| formula | symmetry | theory | remark | bulk over shear modulus | longitudinal sound speed [km/s] | transverse sound speed [km/s] | mean sound speed [km/s] | Debye temperature [K] | minimum lattice thermal conductivity [W/(m K)] |
|---|---|---|---|---|---|---|---|---|---|
| MnSbO4 | Cmmm, #65 | r²SCAN+U | - | 1.95 | 6.82 | 3.76 | 4.19 | 555 | 1.6 |
| MgPd14In | P4/mmm, #123 | r²SCAN | metallic, and in good metals electrons carry most of the heat | 3.49 | 4.59 | 2.09 | 2.36 | 283 | 0.79 |
| La2Au3InAl4 | P-4m2, #115 | r²SCAN | metallic, and in good metals electrons carry most of the heat | 2.03 | 4.31 | 2.35 | 2.62 | 282 | 0.65 |
| Rb3TeO4F | P-43m, #215 | r²SCAN | - | 2.50 | 3.34 | 1.70 | 1.91 | 200 | 0.47 |
| Sc2Co2Zn | Immm, #71 | r²SCAN | metallic, and in good metals electrons carry most of the heat | 2.60 | 5.35 | 2.70 | 3.03 | 361 | 0.96 |
| Ni4RuPt3 | C2/m, #12 | r²SCAN | metallic, and in good metals electrons carry most of the heat | 2.45 | 4.85 | 2.49 | 2.79 | 354 | 0.99 |
| Sr2Pt3Zn4Sn | P-4m2 | r²SCAN | metallic, and in good metals electrons carry most of the heat | 3.15 | 3.68 | 1.74 | 1.96 | 214 | 0.54 |
| Nb3Ru3Ir2 | Pmmm | r²SCAN | metallic, and in good metals electrons carry most of the heat | 2.58 | 5.65 | 2.86 | 3.20 | 384 | 1.0 |
| Sr2Rh5B2 | R-3m, #166 | r²SCAN | metallic, and in good metals electrons carry most of the heat | 2.40 | 5.02 | 2.60 | 2.91 | 346 | 0.91 |
| PdV2Se4S2 | C2/m, #12 | r²SCAN+rVV10 | metallic, and in good metals electrons carry most of the heat | 1.99 | 3.66 | 2.01 | 2.24 | 249 | 0.59 |
| Zn2FeTa2O8 | C2/c, #15 | r²SCAN+U | - | 2.87 | 5.30 | 2.58 | 2.90 | 384 | 1.2 |
| TiTa6Nb5 | Immm, #71 | r²SCAN | metallic, and in good metals electrons carry most of the heat | 3.66 | 4.50 | 2.01 | 2.27 | 258 | 0.69 |
| KCd4P3 | R-3m, #166 | r²SCAN | - | 1.75 | 3.98 | 2.27 | 2.52 | 258 | 0.56 |
| δ′-SrSiO3 | - | r²SCAN | - | 1.91 | 6.06 | 3.37 | 3.75 | 467 | 1.2 |
| Ca2YNi9 | R-3m | r²SCAN | metallic, and in good metals electrons carry most of the heat | 2.19 | 5.43 | 2.89 | 3.23 | 398 | 1.1 |
| C12H16N2O12 | P-1, #2 | r²SCAN+rVV10 | - | 2.09 | 4.56 | 2.46 | 2.75 | 400 | 1.3 |